{"compound": "In5Sn3", "space_group": "P4/mmm", "system": "Ag substituting for In (site 1 of 3), 1 in 20", "method": "PBEsol", "remark": "doubtful", "density of states within about 0.4 eV of the Fermi energy [states/eV per atom]": 0.458}